At the HSE06+D3(BJ) level, SbVS$_4$ (No. 12) shows an electronic DOS in a window of about ±0.2 eV centered on the Fermi energy of 0.071 states/eV per atom, a spin polarization near the Fermi level of 37.43 % and a largest local magnetic moment (spin contribution) of 1.767 μ_B. At the r²SCAN level, Ni$_3$Ge$_4$ (No. 12) shows an electronic DOS in a window of about ±0.2 eV centered on the Fermi energy of 0.383 states/eV per atom. According to TASK, a (110) film of CV2 (about 7 Å thick, with Mo for the outermost V) has an electronic DOS in a window of about ±0.2 eV centered on the Fermi energy of 0.850 states/eV per atom. At the r2SCAN+SOC level, a K$_3$WS$_4$(001) slab (No. 217) (19.0-Å-thick slab) (remark: doubtful) shows an electronic DOS in a window of about ±0.2 eV centered on the Fermi energy of 0.744 states/eV per atom. According to SCAN+rVV10, the (11-20) surface of NiCuSn2 (P-3m1) (8.0 Å film) has an electronic DOS in a window of about ±0.2 eV centered on the Fermi energy of 0.616 states/eV per atom. According to PBEsol, a CuBiO$_3$(100) slab (No. 62) (9.9-Å-thick slab) has an electronic DOS in a window of about ±0.2 eV centered on the Fermi energy of 0.484 states/eV per atom. According to r2SCAN+SOC, Ca$_2$YAu$_3$ (No. 65) has an electronic DOS in a window of about ±0.2 eV centered on the Fermi energy of 0.526 states/eV per atom. According to PBEsol, the (100) surface of Nb2Ti3C5 (C2/m) (17.8 Å film) has an electronic DOS in a window of about ±0.2 eV centered on the Fermi energy of 0.318 states/eV per atom.